{"formula": "MgPd6Al8", "sg": "R-3", "xc": "r²SCAN", "volume-specific absorption cross-section σ_abs/V of a small sphere in H₂O (400–700 nm) [μm²/μm³]": 23, "volume-specific absorption cross-section σ_abs/V of a small sphere in H₂O (700–1350 nm) [μm²/μm³]": 7.9}
{"formula": "hexagonal Ti5Si", "sg": "P-62m", "xc": "r²SCAN", "volume-specific absorption cross-section σ_abs/V of a small sphere in H₂O (400–700 nm) [μm²/μm³]": 12, "volume-specific absorption cross-section σ_abs/V of a small sphere in H₂O (700–1350 nm) [μm²/μm³]": 4.0}